According to HSE, gadolinium scandium tungsten oxide (Gd₇ScW₁₂O₄₈) (R3) has an electronic permittivity of 2.51, a lowest optical vibration at Γ of 34 cm⁻¹, a highest vibration at Γ, with the longitudinal shift of 1035 cm⁻¹ and a width of negative permittivity between 770 and 1250 cm⁻¹ of 122 cm⁻¹.
At the r²SCAN level, HfTaMo₂ intermetallic (Fm3̄m) shows a magnetic moment of 0.00 μB/atom.
At the r²SCAN+rVV10 level, W₂SiTeSe₅ (P2) shows a volume of 27.0 Å³/atom.
At the r²SCAN level, Nb6InSi (Pm-3) shows a bulk modulus of 173 GPa.